InGaZnO4 (P2/m), Zn on Ga's site next to Zn on Ga's site, Ga and Zn ordered in rows, charge +1, spin 3/2, about Cs symmetry, nucleus: Ga with 5 O at 1.84 to 2.15 Å, 3.97 Å from the atom with the most spin, mean of 2 alike by DD-PBE0 on HSE06 geometries => net spin on the atom (in its Voronoi cell) -0.010 electrons
(101)-oriented α-cristobalite SiO<sub>2</sub> with 4.9 single surface silanol groups per square nanometer, etch step (*O)3SiF + HCl(g) + H2O(g) → (*O)2SiClF + *OH + H2O(g) (HCl breaking the Si-O back bond, with H2O as the proton's relay), in-plane cell area of 1.63 nm² by rev-vdW-DF2//r2SCAN+rVV10 (remark: r2SCAN+rVV10 missed its lab check on barriers; a lower adsorbed state, with the proton already passed, may exist) => activation barrier (from the adsorbed state) 1.59 eV